Calculated properties

LAK on r²SCAN geometries predicts that a Ga atom (bonded to 4 O and 1 H; to 4 O without the defect; 1.77 Å from the defect) at an O vacancy with two H 4.2 and 7.2 Å away (charge +2; as one H on metal and a hydroxyl; the missing O was bonded to 3 Ga; the metals nearest to the vacant site are Ga at 1.9 Å, Ga at 2.2 Å, Ga at 2.3 Å, Ga at 3.0 Å and Ga at 3.0 Å) in a-InGaO (In:Ga = 1:5) (remark: such values missed their lab check; a learned potential made the glass) has a quadrupole coupling C_Q of ⁷¹Ga of -8.8 MHz.
LAK on r²SCAN geometries gives a Ga atom (with a share of the trapped electrons; neighbours O at 1.94, 1.96 and 1.99 Å; nearest metal Zn at 2.49 Å; 2.6 Å from the defect) at interstitial H (charge -1; as a hydroxyl; nearest metals Ga at 2.4 Å, Ga at 2.5 Å, Ga at 2.5 Å, Ga at 2.6 Å and Zn at 2.6 Å) in a-GaZnO (Ga:Zn = 5:1) (remark: such values missed their lab check; a learned potential made the glass; metals trap two of the electrons; includes a lasting rearrangement of the glass) a quadrupole coupling C_Q of ⁷¹Ga of -29.7 MHz and a field-gradient asymmetry η of 0.26.
LAK on r²SCAN geometries gives a Ga atom (bonded to 4 O; 3.67 Å from the defect) at an O vacancy (charge +2; the missing O was bonded to 1 Ga and 3 Zn; nearest metals Zn at 2.2 Å, Ga at 2.3 Å, Zn at 2.5 Å, Zn at 2.6 Å and Ga at 3.1 Å) in amorphous In-Ga-Zn oxide (In:Ga:Zn = 1:3:6) (remark: such values missed their lab check; a learned potential made the glass; includes a lasting rearrangement of the glass) a quadrupole coupling C_Q of ⁷¹Ga of 12.4 MHz.
r²SCAN with semicore states predicts that a Ga atom (bonded to 5 O at 1.85 to 2.05 Å) in a-In–Ga–Zn–O with cation ratio In:Ga:Zn = 1:2:1 (defect-free, quenched sample 5) (remark: such values missed their lab check; a learned potential made the glass) has a quadrupole coupling C_Q of ⁷¹Ga of -23.3 MHz.
DFT (r2SCAN) predicts that a Ga atom (bonded to 4 O; 2.54 Å from the defect) at an O vacancy (charge +2; the missing O was bonded to 2 In, 1 Ga and 1 Zn; nearest metals In at 2.1 Å, Zn at 2.3 Å, Ga at 2.5 Å, In at 2.7 Å and In at 3.4 Å) in a-In–Ga–Zn–O with cation ratio In:Ga:Zn = 4:2:3 (remark: such values missed their lab check; a learned potential made the glass) has a quadrupole coupling C_Q of ⁷¹Ga of -28.0 MHz and a field-gradient asymmetry η of 0.59.
LAK on r²SCAN geometries predicts that a Ga atom (bonded to 4 O; 3.80 Å from the defect) at an O vacancy with one H 3.9 Å away (charge -1; as H on metal; the missing O was bonded to 1 In, 2 Ga and 1 Zn; the metals nearest to the vacant site are Zn at 1.5 Å, Ga at 1.8 Å, Ga at 2.1 Å, Zn at 2.6 Å and In at 3.6 Å) in a-In–Ga–Zn–O with cation ratio In:Ga:Zn = 2:3:1 (remark: such values missed their lab check; a learned potential made the glass; metals trap two of the electrons, and in HSE06 such forms are almost never as stable as charge +1) has a quadrupole coupling C_Q of ⁷¹Ga of 17.0 MHz.
r²SCAN with semicore states gives a Ga atom (bonded to 5 O at 1.87 to 2.22 Å) in a-InGaO (In:Ga = 1:2) (defect-free, quenched sample 3) (remark: such values missed their lab check; a learned potential made the glass) a quadrupole coupling C_Q of ⁷¹Ga of -19.5 MHz.
DFT (r2SCAN) gives a Ga atom (bonded to 5 O; 3.07 Å from the defect) at interstitial H (charge -1; as a hydroxyl; nearest metals Ga at 2.5 Å, Ga at 2.5 Å, Ga at 2.7 Å, Ga at 2.9 Å and Ga at 3.1 Å) in amorphous Ga2O3 (remark: such values missed their lab check; a learned potential made the glass; metals trap two of the electrons) a quadrupole coupling C_Q of ⁷¹Ga of 24.7 MHz and a field-gradient asymmetry η of 0.79.
LAK on r²SCAN geometries predicts that a Ga atom (bonded to 4 O at 1.82 to 1.91 Å) (the higher in coupling of 2 such) in amorphous Ga-Zn oxide (Ga:Zn = 1:1) (defect-free, quenched sample 3) (remark: such values missed their lab check; a learned potential made the glass) has a quadrupole coupling C_Q of ⁷¹Ga of 17.4 MHz.
LAK on r²SCAN geometries gives a Ga atom (bonded to 4 O at 1.83 to 1.89 Å) (the lower in coupling of 2 such) in amorphous Ga-Zn oxide (Ga:Zn = 2:1) (defect-free, quenched sample 3) (remark: such values missed their lab check; a learned potential made the glass; the sign means little, as η is near 1) a quadrupole coupling C_Q of ⁷¹Ga of -12.9 MHz.
LAK on r²SCAN geometries predicts that a Ga atom (bonded to 4 O at 1.85 to 1.88 Å) in amorphous Ga-Zn oxide (Ga:Zn = 1:2) (defect-free, quenched sample 7) (remark: such values missed their lab check; a learned potential made the glass) has a quadrupole coupling C_Q of ⁷¹Ga of 11.2 MHz.
HSE06 on r²SCAN geometries gives a Ga atom (bonded to 4 O; 3.91 Å from the defect) at interstitial H (charge -1; as H on metal; nearest metals Ga at 1.7 Å, Zn at 1.8 Å, Ga at 2.8 Å, Ga at 3.0 Å and Ga at 3.1 Å) in a-In–Ga–Zn–O with cation ratio In:Ga:Zn = 1:4:1 (remark: such values missed their lab check; a learned potential made the glass; usually not the lowest form at this charge; the sign means little, as η is near 1) a quadrupole coupling C_Q of ⁷¹Ga of -9.1 MHz.